TaW3S4Se4 (space group Pm), Sb dopant on a W site (site 3 of 3), 1 of 6 replaced | r2SCAN+D3(BJ) | substitutional energy 4.70 eV
SnTe2 (space group P-3m1), (0001) surface, 17.1 Å film | hybrid DFT (HSE06) | WF 5.08 eV